Simulation summary

Compound, Space group, Functional, Elastic Debye temperature [K]
Hf3WO8, Immm, PBEsol, 426.9